Calculated properties

Formula & Space group & Case & measured & Functional & Calculated largest gap near E$_{F}$ [eV] & Calculated energy gap between occupied and unoccupied states [eV] \\
\hline
zinc-blende aluminum monophosphide & - & Al-site Hg, 1 of 16 replaced & undoped AlP (F-43m): band gap 2.45 eV (300 K) & DFT (PBE) & 1.519 & 0.000 \\
cadmium indium oxide (CdIn$_{2}$O$_{4}$) & #141 & O-site P, 1 of 16 replaced & - & DFT (PBEsol) & 0.211 & 0.000 \\